Simulation summary

Crystal	Symmetry	Case	Method	Remark	Result
NbS₃V	No. 147	-	r2SCAN+rVV10	-	formation energy -1.37 eV/atom
CrHfNSe₂	No. 11	-	r2SCAN+rVV10	-	density 7.74 g/cm³; energy above competing phases 45 meV/atom; cohesive energy 5.47 eV/atom
AgCrO₄V	No. 2	-	r2SCAN+U	-	volume 13.7 Å³/atom
Al2SiO5	C2/m	(10-1) surface	DFT (r2SCAN)	-	surface energy 0.82 J/m2
Fe₃Sb	No. 194	double counting: fixed, kelvin: 600	r2SCAN+DMFT at 600 K with a fixed double counting	-	magnetic ions' share of the states at the poorer edge of the gap by DMFT, taken as 0 if there is no gap or a wide band sets it 0.00 %
SiTi₄	No. 12	-	DFT (r2SCAN)	the magnetic order is undecided	largest atomic moment 0.71 μB; magnetisation 0.02 T; size of the spin polarisation at Fermi level 6 %; lead of parallel spins over the best other order 0.0 meV per magnetic atom
boron phosphate (BPO₄)	No. 216	-	hybrid DFT (HSE06)	-	formation energy -2.31 eV/atom
MoO₅Sc₂	No. 15	-	DFT (r2SCAN)	-	density 4.84 g/cm³; energy above competing phases 108 meV/atom; cohesive energy 6.58 eV/atom
NaNi4O8	C2/m	-	DFT (r2SCAN)	-	bulk modulus 147 GPa
Cl₂F₂O₅	No. 19	-	r2SCAN+rVV10	-	bulk modulus 10 GPa
AuO₆Sb₂	No. 12	-	r2SCAN+rVV10	-	density 7.64 g/cm³; cohesive energy 4.07 eV/atom
B₂Ge₂O₇	No. 12	-	DFT (r2SCAN)	-	formation energy -2.00 eV/atom
MgB4O7	Ama2	-	r2SCAN+rVV10	-	volume 7.6 Å³/atom
H₄Hf₃O₄	No. 11	-	derived from the RPA on the volume (on r2SCAN's orbitals)	-	density by the RPA 10.42 g/cm³
AsLaSe	No. 12	-	hybrid DFT (HSE06)	-	calculated band gap 0.86 eV
F₈MoV	No. 4	-	HSE06+D3	-	calculated least direct gap 2.55 eV; density 3.49 g/cm³